compound, case, theory, remark, result
amorphous oxide with a metal composition of In:Ga:Zn = 1:4:1, "O atom (bonded to 1 Ga and 3 Zn; to 1 Ga and 2 Zn without the defect; 3.71 Å from the defect) at interstitial H (charge +1; as a hydroxyl; nearest metals Ga at 2.4 Å, Ga at 2.4 Å, Zn at 2.4 Å, Ga at 2.8 Å and Zn at 3.1 Å)", HSE06 on r2SCAN geometries, such values missed their lab check; a learned potential made the glass, ¹⁷O quadrupolar coupling constant C_Q -2.39 MHz
amorphous Ga-Zn oxide (Ga:Zn = 5:1), "O atom (bonded to 2 Ga and 1 Zn; 3.24 Å from the defect) at interstitial H (charge -1; as H on metal; nearest metals Ga at 1.5 Å, Ga at 2.7 Å, Ga at 2.8 Å, Ga at 3.2 Å and Zn at 3.4 Å)", HSE06 on r2SCAN geometries, such values missed their lab check; a learned potential made the glass; usually not the lowest form at this charge, ¹⁷O quadrupolar coupling constant C_Q 5.15 MHz
amorphous In-Ga-Zn oxide (In:Ga:Zn = 3:2:1), "O atom (bonded to 3 In and 1 Ga; 3.65 Å from the defect) at interstitial H (charge -1; as H on metal; nearest metals In at 1.8 Å, In at 1.9 Å, Ga at 2.9 Å, Ga at 3.0 Å and Ga at 3.1 Å)", r²SCAN, such values missed their lab check; a learned potential made the glass; usually not the lowest form at this charge; includes a lasting rearrangement of the glass, ¹⁷O quadrupolar coupling constant C_Q 2.17 MHz; electric field gradient asymmetry parameter 0.65
Ga-Zn-O in the amorphous phase (Ga:Zn at. ratio 1:1), "O atom (bonded to 1 Ga and 3 Zn; 3.26 Å from the defect) at an O vacancy with one H 2.4 Å away (charge -1; as H on metal; the missing O was bonded to 1 Ga and 2 Zn; the metals nearest to the vacant site are Ga at 1.4 Å, Zn at 1.6 Å, Zn at 1.7 Å, Ga at 3.3 Å and Ga at 3.4 Å)", LAK on r2SCAN geometries, such values missed their lab check; a learned potential made the glass; metals trap two of the electrons, ¹⁷O quadrupolar coupling constant C_Q -2.31 MHz